First-principles data

Formula; Symmetry; System; Method; Remark; Result
RuFe2Pt; P4/mmm; -0.5% biaxial strain in the (001) plane; optB88-vdW; -; "DOS within ~0.4 eV of EF 1.100 states/eV per atom; maximum site-projected spin moment 2.411 μ_B"
AlC4SiZr6; #187; -; PET-MAD-S 1.6 (machine-learned potential); -; compression modulus 150 GPa
CSiSn2; #115; -; TPSS; doubtful; DOS within ~0.2 eV of EF 0.104 states/eV per atom
2H-GeSi; -; -; GW (G0W0@PBE); -; calculated direct band gap 0.944 eV